Simulation summary

ωB97M-V/SMD//B3LYP-D4 predicts that the aqueous cleavage of the Si-O bond of SiF-O at a corner of the cube Si8O12, whose other corners bear H (a cluster model of SiO2) by water (3 further explicit waters, in pure water, associative path) (remark: this method missed its lab check) has an electronic energy of the reactant complex relative to the isolated reactants of -23.6 kJ/mol, an electronic energy ΔE of the first TS (formation of the silicon-oxygen bond) with the isolated reactants as zero of -2.8 kJ/mol, an electronic energy of the first intermediate (adduct) relative to the separated reactants of -42.6 kJ/mol, a relative electronic energy of TS2 (H transfer, separated reactants as zero) of -31.1 kJ/mol, an electronic energy of the second reaction intermediate (adduct) measured from the reactants at infinite separation of -35.1 kJ/mol and a TS3 electronic energy referenced to the free reactants (Si-O bond-breaking and H-transfer step) of 16.9 kJ/mol.